Calculated properties

When Sn2ZrO6 (P-31m) is calculated with r2SCAN, the shear elastic modulus is 102 GPa and the Young's modulus is 261 GPa. When the (10-10) surface of ScAl3C3 (P63/mmc) is calculated with r2SCAN, the VBM depth below vacuum is 4.05 eV. When a neutral vacant lithium site (VLi) in GdLiO2 (Pnma) (Li-rich limit) is calculated with r2SCAN, the formation energy is 4.37 eV. We ran r2SCAN on Zn2NCl (Pna21) and found that its crystallographic density D_x is 4.44 g/cc, its energy relative to competing phases is -109 meV/atom and its cohesive energy per atom is 2.90 eV per atom. When CrZr48Si15 (P1) is calculated with LDA, the total magnetic moment per atom is 0.00 Bohr magnetons per atom. We ran r2SCAN+rVV10, against HSE06's band edges on a bromine interstitial defect (Br_{i}) in WSn3O6 (C2/c) and found that its donor level below the CBM is 1.20 eV, its acceptor transition level relative to the valence band maximum is 1.45 eV and its depth of the deepest CTL from the closest band edge is 1.20 eV. We ran r2SCAN on Hf15BiY16O56 (R-3m) and found that its heat of formation is -3.73 eV per atom. We ran a fit to the RPA's screening (on r2SCAN's bands) on Cd2MgS3 (Cmc21) and found that its screening wavenumber is 1.22 Å⁻¹.